compound	symmetry	system	method	remark	calculated bandgap [eV]
Pb1 Se2 Sn1	#25	-	PBE0	doubtful	1.00
Ge4S5Te3	Cm	on the lattice of Sn4S5Te3	GGA-PBEsol	-	0.00
Bi3 Sb1 Se6	-	atomically thin sheet	PW91	-	0.75
As1 In6 P5	#8	-	LAK	-	1.50
N8 Si3 Zr3	#174	biaxially strained by +0.8% in the (0001) plane	HSE06@PBE	-	3.34
CaMgS2	P4/mmm	-	r²SCAN	-	2.78
ordered Sn0.25Ge0.75Br2	#187	biaxially strained by -3% in the (0001) plane	HSE06@PBE	-	1.90
Ta3SnSe8	-	sheet	GGA-PBE	-	0.00